Calculated properties

Calculations on orthorhombic GaSe4V (Pnc2) with PET-OMAD-S (machine-learned potential) yield a shear modulus (Hill average) of 30.08 GPa, a Young's modulus (Hill average) of 79.55 GPa, a Poisson's ratio (Hill average) of 0.322, a longitudinal speed of sound in a polycrystal of 4.367 km/s, a transverse speed of sound in a polycrystal of 2.236 km/s and an elastic Debye temperature of 274.4 K. With PET-MAD-S 1.6 (machine-learned potential), we obtain for BaLiPt (P4/nmm) a shear modulus (Hill average) of 16.20 GPa, a Young's modulus (Hill average) of 42.45 GPa, an elastic constant C11 of 71.05 GPa, an elastic constant C12 of 26.32 GPa, an elastic constant C13 of 31.29 GPa and an elastic constant C33 of 36.10 GPa. With PET-OMat-S (machine-learned potential), we obtain for tetragonal AgAl5Co4 (P4/mmm) a shear modulus (Hill average) of 77.14 GPa, a Young's modulus (Hill average) of 196.3 GPa, an elastic constant C11 of 243.2 GPa, an elastic constant C12 of 99.00 GPa, an elastic constant C13 of 108.2 GPa and an elastic constant C33 of 184.5 GPa. With SevenNet-l3i5 (machine-learned potential), we obtain for rhombohedral Mg3O6Sc2 (R3m) a shear modulus (Hill average) of 56.05 GPa, a Young's modulus (Hill average) of 147.6 GPa, an elastic constant C11 of 227.6 GPa, an elastic constant C12 of 129.5 GPa, an elastic constant C13 of 75.67 GPa and an elastic constant C33 of 201.7 GPa. Calculations on cubic AlMn6Ni (Pm-3) with PET-OMat-S (machine-learned potential) yield a shear modulus (Hill average) of 97.33 GPa, a Young's modulus (Hill average) of 244.5 GPa, an elastic constant C11 of 344.4 GPa, an elastic constant C12 of 78.16 GPa, an elastic constant C44 of 78.78 GPa and a Poisson's ratio (Hill average) of 0.256. With EAM (force field), we obtain for hexagonal Ag2CoNi (P-6m2) a shear modulus (Hill average) of 40.62 GPa, a Young's modulus (Hill average) of 110.7 GPa, an elastic constant C11 of 200.9 GPa, an elastic constant C12 of 120.0 GPa, an elastic constant C13 of 92.16 GPa and an elastic constant C33 of 201.4 GPa. Calculations on cubic MoNbTaW (P-43m) with PET-OMat-S (machine-learned potential) yield a shear modulus (Hill average) of 59.76 GPa, a Young's modulus (Hill average) of 164.7 GPa, a highest zone-centre vibration of the computed cell of 236.9 cm⁻¹, an energy relative to the F-43m order of -0.690 meV/atom, a Poisson's ratio (Hill average) of 0.378 and a longitudinal speed of sound in a polycrystal of 4.747 km/s. Experimentally, MoNbTaW (Im-3m) has a Young's modulus of 220 GPa (296 K, from compression stress-strain curve, compression test). With PET-OMat-S (machine-learned potential), we obtain for tetragonal Ag2Pd5Se (I4mm) (same cell size and shape as Pd5Ag2Te) a shear modulus (Hill average) of 19.80 GPa, a Young's modulus (Hill average) of 55.54 GPa, an elastic constant C11 of 98.64 GPa, an elastic constant C12 of 89.73 GPa, an elastic constant C13 of 87.17 GPa and an elastic constant C33 of 144.1 GPa.